Relaxed structures from a DFT study of W at the coincidence interface of Cu(111) with two sheets of graphene

They can include metastable forms and reference structures, such as a clean host or a free molecule. Learned potentials proposed many of the starting structures, and made any amorphous part.

A periodic cell (C52Cu83W, net moment 1 μB), relaxed in r2SCAN+rVV10 with the first 38 atoms held:
136
Lattice="7.5521 4.3602 0 -7.5521 4.3602 0 0 0 22.0995" pbc="T T T"
C -0.976 0.972 15.995
C 1.734 1.643 15.992
C 3.09 1.979 15.993
C -0.589 2.314 15.988
C 0.766 2.649 15.987
C -2.912 2.985 15.992
C -1.557 3.321 15.987
C 3.477 3.32 15.992
C -5.236 3.655 15.992
C 4.833 3.656 15.995
C -3.881 3.991 15.993
C 1.154 3.991 15.98
C 2.509 4.326 15.987
C -6.204 4.662 15.993
C -1.17 4.662 15.98
C 0.186 4.997 15.978
C 5.22 4.997 15.995
C -3.493 5.333 15.992
C -2.138 5.668 15.987
C 2.897 5.668 15.988
C 4.252 6.003 15.995
C 0.573 6.339 15.98
C 1.929 6.674 15.987
C -1.75 7.01 15.988
C -0.395 7.345 15.987
C -0.008 8.686 15.992
Cu -1.072 1.363 19.25
Cu 5.219 3.543 19.25
Cu 3.962 5.725 19.25
Cu 1.446 1.365 19.251
Cu -4.851 3.544 19.251
Cu -2.331 3.541 19.253
Cu 0.188 3.544 19.256
Cu 2.705 3.545 19.253
Cu -3.59 5.722 19.251
Cu -1.074 5.722 19.256
Cu 1.443 5.726 19.256
Cu 0.183 7.905 19.253
Cu -2.33 2.092 1.227
Cu 0.19 2.091 1.228
Cu 2.707 2.089 1.228
Cu -6.105 4.272 1.228
Cu -3.586 4.271 1.227
Cu -1.07 4.27 1.23
Cu 1.449 4.272 1.229
Cu 3.966 4.272 1.227
Cu 6.484 4.271 1.228
Cu -2.328 6.45 1.229
Cu 0.192 6.453 1.229
Cu 2.707 6.45 1.228
Cu -1.072 1.367 3.275
Cu 1.446 1.365 3.28
Cu -4.845 3.544 3.273
Cu -2.326 3.546 3.28
Cu 0.191 3.544 3.28
Cu 2.709 3.539 3.275
Cu 5.225 3.544 3.279
Cu -3.583 5.724 3.28
Cu -1.063 5.727 3.277
Cu 1.451 5.721 3.281
Cu 3.965 5.721 3.279
Cu 0.189 7.908 3.281
Cu 0.183 0.642 5.33
Cu -3.585 2.815 5.319
Cu -1.072 2.82 5.333
Cu 1.449 2.814 5.335
Cu 3.968 2.811 5.333
Cu -4.845 4.998 5.319
Cu -2.319 5.001 5.33
Cu 0.195 4.998 5.336
Cu 2.708 4.987 5.33
Cu 5.222 4.997 5.333
Cu -1.065 7.179 5.334
Cu 1.446 7.175 5.32
Cu -2.33 2.094 7.378
Cu 0.185 2.094 7.381
Cu 2.711 2.084 7.381
Cu -6.105 4.272 7.364
Cu -3.581 4.272 7.364
Cu -1.06 4.275 7.385
Cu 1.453 4.262 7.385
Cu 3.967 4.26 7.38
Cu 6.479 4.276 7.381
Cu 2.708 6.447 7.364
Cu -2.317 6.453 7.384
Cu 0.196 6.452 7.385
Cu -1.069 1.367 9.426
Cu 1.433 1.39 9.438
Cu -2.295 3.547 9.441
Cu 0.192 3.544 9.429
Cu 2.712 3.536 9.431
Cu 5.23 3.542 9.424
Cu -3.565 5.748 9.443
Cu -1.062 5.725 9.436
Cu 1.439 5.693 9.443
Cu 3.984 5.692 9.432
Cu 0.161 7.908 9.441
W -4.842 3.542 9.467
C 0.319 1.304 12.714
C 1.674 1.641 12.702
C -2.004 1.976 12.729
C -0.648 2.311 12.726
C -4.326 2.645 12.673
C -2.97 2.982 12.715
C 2.062 2.982 12.708
C 3.417 3.317 12.709
C -5.297 3.653 12.652
C -0.262 3.653 12.723
C 1.093 3.989 12.716
C 6.128 3.988 12.72
C -2.584 4.324 12.728
C 7.483 4.323 12.712
C -1.23 4.659 12.731
C 3.804 4.659 12.714
C -4.908 4.997 12.681
C 5.16 4.995 12.721
C -3.552 5.33 12.713
C 1.481 5.33 12.71
C 2.836 5.663 12.701
C -0.843 6 12.721
C 0.512 6.336 12.711
C -3.166 6.671 12.717
C -1.811 7.007 12.719
C 0.897 7.677 12.686
Cu 0.186 0.636 21.281
Cu -3.592 2.815 21.28
Cu -1.073 2.814 21.284
Cu 1.445 2.817 21.285
Cu 3.961 2.816 21.283
Cu -4.85 4.996 21.281
Cu -2.334 4.995 21.283
Cu 0.184 4.995 21.286
Cu 2.703 4.997 21.282
Cu 5.221 4.996 21.281
Cu -1.075 7.176 21.284
Cu 1.443 7.177 21.282

A periodic cell (C52Cu84), relaxed in r2SCAN+rVV10 with the first 38 atoms held:
136
Lattice="7.5521 4.3602 0 -7.5521 4.3602 0 0 0 22.0995" pbc="T T T"
C -0.976 0.972 15.995
C 1.734 1.643 15.992
C 3.09 1.979 15.993
C -0.589 2.314 15.988
C 0.766 2.649 15.987
C -2.912 2.985 15.992
C -1.557 3.321 15.987
C 3.477 3.32 15.992
C -5.236 3.655 15.992
C 4.833 3.656 15.995
C -3.881 3.991 15.993
C 1.154 3.991 15.98
C 2.509 4.326 15.987
C -6.204 4.662 15.993
C -1.17 4.662 15.98
C 0.186 4.997 15.978
C 5.22 4.997 15.995
C -3.493 5.333 15.992
C -2.138 5.668 15.987
C 2.897 5.668 15.988
C 4.252 6.003 15.995
C 0.573 6.339 15.98
C 1.929 6.674 15.987
C -1.75 7.01 15.988
C -0.395 7.345 15.987
C -0.008 8.686 15.992
Cu -1.072 1.363 19.25
Cu 5.219 3.543 19.25
Cu 3.962 5.725 19.25
Cu 1.446 1.365 19.251
Cu -4.851 3.544 19.251
Cu -2.331 3.541 19.253
Cu 0.188 3.544 19.256
Cu 2.705 3.545 19.253
Cu -3.59 5.722 19.251
Cu -1.074 5.722 19.256
Cu 1.443 5.726 19.256
Cu 0.183 7.905 19.253
Cu -2.327 2.093 1.232
Cu 0.191 2.093 1.233
Cu 2.708 2.093 1.233
Cu -6.103 4.274 1.233
Cu -3.586 4.273 1.233
Cu -1.068 4.273 1.234
Cu 1.45 4.273 1.234
Cu 3.967 4.273 1.232
Cu 6.484 4.274 1.232
Cu -2.327 6.453 1.233
Cu 0.19 6.454 1.234
Cu 2.708 6.453 1.233
Cu -1.069 1.366 3.286
Cu 1.449 1.366 3.287
Cu -4.845 3.546 3.286
Cu -2.328 3.546 3.286
Cu 0.19 3.546 3.287
Cu 2.707 3.546 3.286
Cu 5.225 3.546 3.286
Cu -3.586 5.726 3.287
Cu -1.069 5.726 3.287
Cu 1.448 5.726 3.287
Cu 3.966 5.726 3.286
Cu 0.189 7.906 3.287
Cu 0.189 0.639 5.34
Cu -3.588 2.819 5.339
Cu -1.07 2.819 5.34
Cu 1.448 2.819 5.34
Cu 3.965 2.818 5.339
Cu -4.846 4.999 5.34
Cu -2.329 4.998 5.34
Cu 0.189 4.999 5.341
Cu 2.706 4.999 5.34
Cu 5.224 4.999 5.338
Cu -1.07 7.179 5.34
Cu 1.447 7.179 5.34
Cu -2.324 2.095 7.385
Cu 0.195 2.096 7.387
Cu 2.712 2.094 7.387
Cu -6.1 4.276 7.387
Cu -3.583 4.275 7.387
Cu -1.065 4.275 7.388
Cu 1.453 4.275 7.388
Cu 3.97 4.274 7.385
Cu 6.488 4.275 7.385
Cu -2.323 6.454 7.387
Cu 0.194 6.455 7.388
Cu 2.71 6.455 7.386
Cu -1.065 1.37 9.416
Cu 1.453 1.369 9.422
Cu -4.843 3.547 9.421
Cu -2.326 3.548 9.419
Cu 0.193 3.549 9.422
Cu 2.713 3.546 9.42
Cu 5.231 3.548 9.417
Cu -3.581 5.727 9.422
Cu -1.064 5.728 9.422
Cu 1.452 5.727 9.421
Cu 3.969 5.727 9.415
Cu 0.194 7.91 9.421
C 0.317 1.258 12.687
C 1.673 1.594 12.681
C -2.006 1.929 12.696
C -0.651 2.265 12.69
C -4.33 2.601 12.689
C -2.974 2.936 12.691
C 2.06 2.936 12.684
C 3.415 3.272 12.689
C -5.298 3.607 12.683
C -0.264 3.606 12.682
C 1.092 3.942 12.682
C 6.126 3.942 12.694
C -2.587 4.277 12.685
C -1.232 4.613 12.682
C 3.803 4.613 12.696
C -4.911 4.948 12.682
C 5.158 4.948 12.699
C -3.556 5.284 12.682
C 1.479 5.284 12.683
C 2.835 5.619 12.691
C -0.845 5.954 12.681
C 0.511 6.29 12.682
C -3.169 6.625 12.687
C -1.813 6.961 12.688
C 0.898 7.631 12.683
C -0.07 8.637 12.688
Cu 0.186 0.638 21.285
Cu -3.592 2.817 21.285
Cu -1.073 2.816 21.286
Cu 1.445 2.817 21.287
Cu 3.962 2.816 21.285
Cu -4.849 4.997 21.285
Cu -2.333 4.996 21.286
Cu 0.185 4.997 21.289
Cu 2.703 4.997 21.286
Cu 5.22 4.997 21.283
Cu -1.074 7.177 21.286
Cu 1.443 7.178 21.287

A slab (C52Cu83W), relaxed in r2SCAN+rVV10 with the first 38 atoms held:
136
Lattice="7.5521 4.3602 0 -7.5521 4.3602 0 0 0 31.86" pbc="T T F"
C -0.976 0.972 9.832
C 1.734 1.643 9.83
C 3.09 1.979 9.83
C -0.589 2.314 9.825
C 0.766 2.649 9.824
C -2.912 2.985 9.829
C -1.557 3.321 9.824
C 3.477 3.32 9.829
C -5.236 3.655 9.83
C 4.833 3.656 9.832
C -3.881 3.991 9.83
C 1.154 3.991 9.818
C 2.509 4.326 9.824
C -6.204 4.662 9.83
C -1.17 4.662 9.818
C 0.186 4.997 9.815
C 5.22 4.997 9.832
C -3.493 5.333 9.83
C -2.138 5.668 9.824
C 2.897 5.668 9.825
C 4.252 6.003 9.832
C 0.573 6.339 9.818
C 1.929 6.674 9.824
C -1.75 7.01 9.825
C -0.395 7.345 9.824
C -0.008 8.686 9.829
Cu -1.072 1.363 13.087
Cu 1.446 1.365 13.088
Cu -4.851 3.544 13.088
Cu -2.331 3.541 13.09
Cu 0.188 3.544 13.093
Cu 2.705 3.545 13.09
Cu 5.219 3.543 13.087
Cu -3.59 5.722 13.088
Cu -1.074 5.722 13.093
Cu 1.443 5.726 13.093
Cu 3.962 5.725 13.087
Cu 0.183 7.905 13.09
C 0.369 1.326 6.474
C 1.724 1.662 6.474
C -1.955 1.997 6.474
C -0.6 2.332 6.473
C -4.279 2.668 6.474
C -2.923 3.003 6.474
C 2.111 3.003 6.473
C 3.467 3.338 6.474
C -5.247 3.674 6.474
C -0.212 3.674 6.472
C 1.143 4.009 6.472
C 6.178 4.009 6.474
C -2.536 4.345 6.473
C -1.18 4.68 6.472
C 3.854 4.68 6.474
C -4.86 5.015 6.474
C 5.21 5.016 6.475
C -3.504 5.351 6.474
C 1.531 5.351 6.472
C 2.886 5.686 6.474
C -0.793 6.022 6.472
C 0.562 6.357 6.472
C -3.117 6.692 6.474
C -1.761 7.028 6.473
C 0.95 7.699 6.473
C -0.019 8.705 6.474
Cu 0.186 0.639 15.125
Cu -3.591 2.817 15.124
Cu -1.074 2.818 15.128
Cu 1.443 2.818 15.126
Cu 3.963 2.816 15.125
Cu -4.848 4.996 15.126
Cu -2.332 4.995 15.129
Cu 0.184 4.996 15.13
Cu 2.701 4.997 15.126
Cu 5.219 4.999 15.124
Cu -1.074 7.176 15.125
Cu 1.442 7.177 15.127
Cu -2.329 2.093 17.178
Cu 0.189 2.093 17.178
Cu 2.703 2.094 17.172
Cu -6.105 4.272 17.176
Cu -3.587 4.272 17.179
Cu -1.07 4.272 17.178
Cu 1.447 4.272 17.179
Cu 3.964 4.273 17.175
Cu 6.482 4.269 17.172
Cu -2.329 6.453 17.178
Cu 0.188 6.453 17.179
Cu 2.709 6.455 17.173
Cu -1.067 1.362 19.228
Cu 1.447 1.369 19.235
Cu -4.841 3.55 19.235
Cu -2.325 3.548 19.235
Cu 0.19 3.548 19.236
Cu 2.705 3.55 19.236
Cu 5.226 3.544 19.235
Cu -3.59 5.731 19.228
Cu -1.067 5.726 19.236
Cu 1.454 5.73 19.228
Cu 3.97 5.728 19.234
Cu 0.191 7.904 19.236
Cu 0.187 0.634 21.288
Cu -3.587 2.82 21.294
Cu -1.07 2.812 21.292
Cu 1.448 2.82 21.296
Cu 3.959 2.821 21.288
Cu -4.85 5.005 21.288
Cu -2.335 5.003 21.292
Cu 0.197 5.004 21.291
Cu 2.713 5.005 21.289
Cu 5.226 4.993 21.288
Cu -1.069 7.18 21.296
Cu 1.456 7.183 21.289
Cu 2.709 2.094 23.347
Cu -6.102 4.274 23.336
Cu 3.967 4.275 23.336
Cu 6.485 4.275 23.347
Cu 2.708 6.454 23.347
Cu -2.349 2.064 23.354
Cu 0.212 2.065 23.356
Cu -3.622 4.269 23.354
Cu 1.486 4.272 23.357
Cu -2.341 6.487 23.357
Cu 0.207 6.487 23.357
W -1.068 4.274 23.462
Cu -1.068 1.37 25.39
Cu 1.475 1.357 25.395
Cu -4.866 3.531 25.398
Cu 2.733 3.531 25.396
Cu 5.23 3.575 25.395
Cu -3.583 5.726 25.39
Cu 1.451 5.728 25.397
Cu 3.941 5.717 25.398
Cu 0.189 7.937 25.396
Cu -2.359 3.529 25.493
Cu 0.223 3.532 25.495
Cu -1.064 5.763 25.495

A slab (C52Cu83W), relaxed in r2SCAN+rVV10 with the first 38 atoms held:
136
Lattice="7.5521 4.3602 0 -7.5521 4.3602 0 0 0 31.86" pbc="T T F"
C -0.976 0.972 9.832
C 1.734 1.643 9.83
C 3.09 1.979 9.83
C -0.589 2.314 9.825
C 0.766 2.649 9.824
C -2.912 2.985 9.829
C -1.557 3.321 9.824
C 3.477 3.32 9.829
C -5.236 3.655 9.83
C 4.833 3.656 9.832
C -3.881 3.991 9.83
C 1.154 3.991 9.818
C 2.509 4.326 9.824
C -6.204 4.662 9.83
C -1.17 4.662 9.818
C 0.186 4.997 9.815
C 5.22 4.997 9.832
C -3.493 5.333 9.83
C -2.138 5.668 9.824
C 2.897 5.668 9.825
C 4.252 6.003 9.832
C 0.573 6.339 9.818
C 1.929 6.674 9.824
C -1.75 7.01 9.825
C -0.395 7.345 9.824
C -0.008 8.686 9.829
Cu -1.072 1.363 13.087
Cu 1.446 1.365 13.088
Cu -4.851 3.544 13.088
Cu -2.331 3.541 13.09
Cu 0.188 3.544 13.093
Cu 2.705 3.545 13.09
Cu 5.219 3.543 13.087
Cu -3.59 5.722 13.088
Cu -1.074 5.722 13.093
Cu 1.443 5.726 13.093
Cu 3.962 5.725 13.087
Cu 0.183 7.905 13.09
C 0.33 1.322 6.468
C 1.685 1.657 6.468
C -1.994 1.993 6.468
C -0.638 2.328 6.468
C -4.318 2.664 6.468
C -2.962 2.999 6.468
C 2.073 2.999 6.468
C 3.428 3.334 6.468
C -5.286 3.67 6.468
C -0.251 3.67 6.467
C 1.104 4.005 6.467
C 6.139 4.005 6.468
C -2.575 4.341 6.468
C 7.495 4.341 6.468
C -1.219 4.676 6.467
C 3.815 4.676 6.468
C -4.899 5.011 6.468
C 5.171 5.011 6.469
C -3.543 5.347 6.468
C 1.492 5.347 6.467
C 2.847 5.682 6.468
C -0.832 6.018 6.467
C 0.523 6.353 6.467
C -3.156 6.688 6.468
C -1.8 7.024 6.468
C 0.911 7.695 6.468
Cu 0.186 0.637 15.127
Cu -3.592 2.817 15.123
Cu -1.074 2.816 15.125
Cu 1.444 2.816 15.128
Cu 3.962 2.817 15.124
Cu -4.849 4.998 15.127
Cu -2.334 4.997 15.128
Cu 0.184 4.996 15.13
Cu 2.703 4.997 15.124
Cu 5.22 4.997 15.121
Cu -1.073 7.177 15.128
Cu 1.443 7.178 15.126
Cu -2.327 2.094 17.174
Cu 0.189 2.094 17.178
Cu 2.708 2.094 17.178
Cu -6.104 4.273 17.177
Cu -3.587 4.269 17.176
Cu -1.069 4.272 17.179
Cu 1.452 4.275 17.177
Cu 3.967 4.272 17.175
Cu 6.48 4.275 17.175
Cu -2.328 6.453 17.178
Cu 0.191 6.454 17.179
Cu 2.706 6.454 17.175
Cu -1.065 1.371 19.234
Cu 1.451 1.367 19.236
Cu -4.848 3.548 19.234
Cu -2.322 3.548 19.235
Cu 2.712 3.543 19.235
Cu 5.225 3.543 19.234
Cu 0.2 3.552 19.232
Cu -3.584 5.719 19.231
Cu -1.068 5.728 19.236
Cu 1.448 5.732 19.235
Cu 3.968 5.727 19.224
Cu 0.184 7.913 19.231
Cu 0.187 0.646 21.3
Cu -3.585 2.825 21.273
Cu -1.051 2.83 21.286
Cu 1.457 2.822 21.301
Cu 3.969 2.803 21.286
Cu -4.845 4.996 21.301
Cu -2.323 4.994 21.3
Cu 0.196 5.006 21.301
Cu 2.705 4.998 21.273
Cu 5.229 4.998 21.273
Cu -1.072 7.182 21.301
Cu 1.435 7.191 21.286
Cu -2.308 2.104 23.308
Cu 3.969 4.259 23.309
Cu 2.697 6.463 23.309
Cu 0.203 2.103 23.36
Cu 2.714 2.084 23.359
Cu -6.111 4.279 23.358
Cu -3.581 4.264 23.358
Cu -1.054 4.28 23.361
Cu 1.461 4.28 23.361
Cu 6.478 4.282 23.358
Cu -2.326 6.444 23.358
Cu 0.185 6.463 23.359
Cu -1.038 1.374 25.437
Cu 1.453 1.37 25.409
Cu 2.705 3.525 25.434
Cu 5.238 3.523 25.43
Cu -4.858 3.57 25.43
Cu -2.305 3.569 25.437
Cu 0.199 3.551 25.42
Cu -3.581 5.725 25.416
Cu -1.064 5.729 25.409
Cu 1.429 5.735 25.434
W 3.973 5.731 25.355
Cu 0.191 7.912 25.416

A slab (C52Cu84W, net moment 5.8 μB), relaxed in r2SCAN+rVV10 with the first 38 atoms held:
137
Lattice="7.5521 4.3602 0 -7.5521 4.3602 0 0 0 31.86" pbc="T T F"
C -0.976 0.972 9.832
C 1.734 1.643 9.83
C 3.09 1.979 9.83
C -0.589 2.314 9.825
C 0.766 2.649 9.824
C -2.912 2.985 9.829
C -1.557 3.321 9.824
C 3.477 3.32 9.829
C -5.236 3.655 9.83
C 4.833 3.656 9.832
C -3.881 3.991 9.83
C 1.154 3.991 9.818
C 2.509 4.326 9.824
C -6.204 4.662 9.83
C -1.17 4.662 9.818
C 0.186 4.997 9.815
C 5.22 4.997 9.832
C -3.493 5.333 9.83
C -2.138 5.668 9.824
C 2.897 5.668 9.825
C 4.252 6.003 9.832
C 0.573 6.339 9.818
C 1.929 6.674 9.824
C -1.75 7.01 9.825
C -0.395 7.345 9.824
C -0.008 8.686 9.829
Cu -1.072 1.363 13.087
Cu 1.446 1.365 13.088
Cu -4.851 3.544 13.088
Cu -2.331 3.541 13.09
Cu 0.188 3.544 13.093
Cu 2.705 3.545 13.09
Cu 5.219 3.543 13.087
Cu -3.59 5.722 13.088
Cu -1.074 5.722 13.093
Cu 1.443 5.726 13.093
Cu 3.962 5.725 13.087
Cu 0.183 7.905 13.09
W -3.017 4.83 4.094
C -2.543 4.32 6.409
C -3.521 5.337 6.412
C 0.354 1.307 6.49
C 1.709 1.644 6.478
C -1.967 1.974 6.481
C -0.611 2.312 6.48
C -4.294 2.644 6.486
C -2.937 2.973 6.461
C 2.099 2.985 6.481
C 3.455 3.323 6.481
C -5.264 3.653 6.487
C -0.221 3.653 6.476
C 1.134 3.989 6.488
C 6.167 3.99 6.5
C -1.181 4.661 6.459
C 3.842 4.662 6.494
C -4.883 4.996 6.461
C 5.198 4.995 6.495
C 1.518 5.331 6.498
C 2.873 5.666 6.498
C -0.8 6.004 6.486
C 0.551 6.337 6.502
C -3.127 6.684 6.462
C -1.77 7.012 6.487
C 0.937 7.68 6.503
C -0.03 8.686 6.5
Cu 0.185 0.637 15.126
Cu -3.592 2.817 15.126
Cu -1.074 2.816 15.127
Cu 1.445 2.817 15.127
Cu 3.961 2.816 15.126
Cu -4.85 4.997 15.126
Cu -2.333 4.996 15.127
Cu 0.185 4.997 15.129
Cu 2.703 4.997 15.127
Cu 5.22 4.997 15.124
Cu -1.074 7.177 15.127
Cu 1.443 7.178 15.127
Cu -2.328 2.093 17.177
Cu 0.19 2.093 17.177
Cu 2.708 2.093 17.177
Cu -6.104 4.274 17.177
Cu -3.587 4.273 17.177
Cu -1.069 4.273 17.178
Cu 1.449 4.273 17.178
Cu 3.966 4.273 17.176
Cu 6.483 4.274 17.177
Cu -2.328 6.453 17.177
Cu 0.19 6.454 17.178
Cu 2.707 6.453 17.177
Cu -1.07 1.366 19.234
Cu 1.448 1.366 19.234
Cu -4.846 3.546 19.234
Cu -2.329 3.546 19.234
Cu 0.189 3.546 19.234
Cu 2.707 3.546 19.234
Cu 5.224 3.546 19.234
Cu -3.587 5.726 19.234
Cu -1.07 5.726 19.234
Cu 1.448 5.726 19.234
Cu 3.965 5.726 19.234
Cu 0.189 7.906 19.234
Cu 0.189 0.639 21.291
Cu -3.587 2.819 21.291
Cu -1.07 2.819 21.291
Cu 1.448 2.819 21.291
Cu 3.965 2.819 21.291
Cu -4.846 4.999 21.291
Cu -2.329 4.999 21.291
Cu 0.189 4.999 21.291
Cu 2.706 4.999 21.291
Cu 5.224 4.999 21.291
Cu -1.07 7.18 21.291
Cu 1.447 7.179 21.291
Cu -2.324 2.095 23.343
Cu 0.194 2.095 23.343
Cu 2.711 2.095 23.343
Cu -6.1 4.275 23.343
Cu -3.582 4.275 23.343
Cu -1.065 4.275 23.343
Cu 1.452 4.275 23.343
Cu 3.97 4.275 23.343
Cu 6.487 4.275 23.343
Cu -2.324 6.456 23.343
Cu 0.194 6.455 23.343
Cu 2.711 6.455 23.343
Cu -1.066 1.368 25.381
Cu 1.452 1.368 25.381
Cu -4.842 3.548 25.381
Cu -2.325 3.548 25.381
Cu 0.193 3.548 25.381
Cu 2.71 3.548 25.381
Cu 5.228 3.548 25.381
Cu -3.583 5.728 25.381
Cu -1.066 5.728 25.381
Cu 1.451 5.728 25.381
Cu 3.969 5.728 25.381
Cu 0.193 7.908 25.381
